When YbTe [Fm-3m] is calculated with vdW-DF2 (remark: without LO-TO splitting), the highest zone-center phonon frequency is 93 cm⁻¹. Experimentally, it has a zone-centre TO phonon of 98 cm⁻¹ (IR).

When α-NbO2 [I41/a] is calculated with r²SCAN+rVV10, the bulk modulus is 243 GPa. Experimentally, NbO2 (I41/a) has a bulk modulus of 234.55 GPa (tetragonal, 298 K, isothermal, Hill average from single-crystal constants, ultrasonic pulse).